{"formula": "ordered Rb0.5Li0.5Se", "sg": "P6_3/mmc", "case": "with the lattice vectors of KLiSe2", "xc": "PBEsol", "electron effective mass [m_0]": 0.56}
{"formula": "InAlGaB5N8", "sg": "Pm", "case": "-0.75% isotropic strain within the (001) plane", "xc": "PBEsol", "electron effective mass [m_0]": 0.82}
{"formula": "fluorite cadmium difluoride", "case": "under uniaxial strain of -3% in the [110] direction", "xc": "vdW-DF-C09", "electron effective mass [m_0]": 0.36, "measured": "unstrained CdF2 (Fm-3m): electron mass 0.4 m_e"}
{"formula": "Tl3AsS3", "sg": "R3m", "case": "-2% isotropic strain within the (11-20) plane", "xc": "rSCAN", "electron effective mass [m_0]": 0.50}